## 2H-MoTe2 (P63/mmc) with F on 6.25% of the Te sites (1.6×10²¹ cm⁻³), bulk layered crystal, periodic array of neutral dopants, at the undoped r2SCAN+rVV10 lattice, site symmetry 3m, no spin-orbit coupling
LAK on r2SCAN+rVV10 geometries results
remark: not checked against measurements; another form is close in energy, and other methods may prefer it
share of the conduction band edge on F: 0.3 %
spin splitting of the conduction band edge (minority minus majority): 0.111 eV